Q: What does DFT (r2SCAN) give for Pt₆Zn₅In in Immm, #71?
A: The absorption cross section per unit volume of a small sphere in water from 400 to 700 nm is 21 μm²/μm³ and the absorption cross section per unit volume of a small sphere in water from 700 to 1350 nm is 5.9 μm²/μm³.

Q: What does DFT (r2SCAN) give for Ca3Rh2Zn in R-3c?
A: The absorption cross section per unit volume of a small sphere in water from 400 to 700 nm is 21 μm²/μm³ and the absorption cross section per unit volume of a small sphere in water from 700 to 1350 nm is 6.5 μm²/μm³.